- L12 Ni3Ge(111), 8.1 Å slab: DFT-LDA mean density of states in a window of roughly ±0.2 eV centred on E_F 1.255 states/eV per atom
- CoNi2Te2(010) in Ibam, 20.7 Å slab: HISS mean density of states in a window of roughly ±0.2 eV centred on E_F 0.318 states/eV per atom
- Au3In5Sb(010) in Imm2, 13.9 Å slab: DFT-LDA (remark: doubtful) mean density of states in a window of roughly ±0.2 eV centred on E_F 0.446 states/eV per atom
- Y4Ir2Pd in R-3m, (10-11) surface, 4.1 Å film: DFT (PBEsol) mean density of states in a window of roughly ±0.2 eV centred on E_F 0.751 states/eV per atom
- TiTaO4(001) in P2/c, 5.0 Å slab: v2-sregTM mean density of states in a window of roughly ±0.2 eV centred on E_F 0.114 states/eV per atom, degree of spin polarisation around E_F 39.83 %, largest on-site spin moment 0.502 μB
- TaTiSi2, (11-20)-oriented slab, around 7 Å thick, {110} surface in the parent cubic setting, substitutional C on the outermost Si sites: DFT (PBEsol) mean density of states in a window of roughly ±0.2 eV centred on E_F 0.631 states/eV per atom
- Ni4AgAl5 in P4/mmm: HSE06 hybrid DFT mean density of states in a window of roughly ±0.2 eV centred on E_F 0.277 states/eV per atom
- Eu2PI in R-3m: r2SCAN meta-GGA mean density of states in a window of roughly ±0.2 eV centred on E_F 2.703 states/eV per atom, average Fermi velocity 0.279 10⁵ m/s, degree of spin polarisation around E_F 99.91 %, largest on-site spin moment 6.873 μB
- PdAsO4(110) in I41md, 6.9 Å slab: r2SCAN+D3(BJ)-ATM mean density of states in a window of roughly ±0.2 eV centred on E_F 0.380 states/eV per atom
- PdCu2Sn2 in P-6m2: optB88-vdW mean density of states in a window of roughly ±0.2 eV centred on E_F 0.298 states/eV per atom
- Co3Pt3Ni2 in Immm, (100) surface, 9.1 Å film: HSE06 hybrid DFT mean density of states in a window of roughly ±0.2 eV centred on E_F 0.271 states/eV per atom, degree of spin polarisation around E_F -12.95 %, largest on-site spin moment 2.438 μB
- Zr2AgAl in I4/mmm: r2SCAN meta-GGA mean density of states in a window of roughly ±0.2 eV centred on E_F 0.821 states/eV per atom, average Fermi velocity 4.002 10⁵ m/s
- Sr2TaO4 in I4/mmm, (100) surface, 4.0 Å film: HSE06 hybrid DFT mean density of states in a window of roughly ±0.2 eV centred on E_F 0.380 states/eV per atom
- LaPdIn2, (001)-oriented slab, ~11 Å thick, outermost In replaced by Zn: rev-vdW-DF2 mean density of states in a window of roughly ±0.2 eV centred on E_F 0.685 states/eV per atom
- PdAuSnBi in P3m1: DFT (PBEsol) mean density of states in a window of roughly ±0.2 eV centred on E_F 0.416 states/eV per atom, average Fermi velocity 9.109 10⁵ m/s
- Ta5Rh4Pt(110) in P4/mmm, 6.0 Å slab: DFT (PBEsol) mean density of states in a window of roughly ±0.2 eV centred on E_F 0.976 states/eV per atom
- Ti2W2C3(110) in C2/m, 8.7 Å slab: SCAN+rVV10 mean density of states in a window of roughly ±0.2 eV centred on E_F 0.483 states/eV per atom
- PdAu4Al(010) in Amm2, 4.0 Å slab: HISS+SOC (remark: doubtful) mean density of states in a window of roughly ±0.2 eV centred on E_F 0.348 states/eV per atom
- HgSb2(110) in I41/amd, 10.3 Å slab: DFT (PBEsol) (remark: doubtful) mean density of states in a window of roughly ±0.2 eV centred on E_F 0.477 states/eV per atom
- gold (Au) in R-3m, (0001) face, 21.4 Å slab: PBEsol+D3(BJ) mean density of states in a window of roughly ±0.2 eV centred on E_F 0.313 states/eV per atom
- TaNbVW, (110)-oriented slab, ≈11-Å-thick layer: r2SCAN meta-GGA mean density of states in a window of roughly ±0.2 eV centred on E_F 1.189 states/eV per atom
- AlB2, (11-20) film, about 8 Å thick, with Cd for the outermost Al: HSE06 hybrid DFT mean density of states in a window of roughly ±0.2 eV centred on E_F 0.160 states/eV per atom
- Ca2PdAu in Fm-3m: DFT-LDA mean density of states in a window of roughly ±0.2 eV centred on E_F 0.467 states/eV per atom, average Fermi velocity 6.848 10⁵ m/s
- BaCaZn in P4/mmm: r2SCAN meta-GGA mean density of states in a window of roughly ±0.2 eV centred on E_F 0.831 states/eV per atom
- Zr2Ti2C3 in C2/m: HSE06 hybrid DFT mean density of states in a window of roughly ±0.2 eV centred on E_F 0.303 states/eV per atom
- MoCu(110) in P4/mmm, 9.1 Å slab: HSE06 hybrid DFT mean density of states in a window of roughly ±0.2 eV centred on E_F 0.817 states/eV per atom
- TiCu2Al4(11-20) in R3m, 5.6 Å slab: r2SCAN meta-GGA mean density of states in a window of roughly ±0.2 eV centred on E_F 0.476 states/eV per atom
- ScGeSe in P4/nmm: rev-vdW-DF2 mean density of states in a window of roughly ±0.2 eV centred on E_F 0.393 states/eV per atom
- Hf2ZrNbN3(11-20) in R3m, 7.9 Å slab: DFT (PBEsol) mean density of states in a window of roughly ±0.2 eV centred on E_F 0.568 states/eV per atom
- Ti4CO in I41md, (110) surface, 7.4 Å film: r2SCAN meta-GGA mean density of states in a window of roughly ±0.2 eV centred on E_F 1.116 states/eV per atom
- HfTi2Se, (110)-oriented slab, around 10 Å in thickness, indices relative to the ordered structure's axes, outermost Ti exchanged for Mo: mTASK mean density of states in a window of roughly ±0.2 eV centred on E_F 0.547 states/eV per atom
- SrInN, (100)-oriented slab, around 10 Å in thickness, indices relative to the ordered structure's axes, outermost In exchanged for Li: rev-vdW-DF2 mean density of states in a window of roughly ±0.2 eV centred on E_F 0.635 states/eV per atom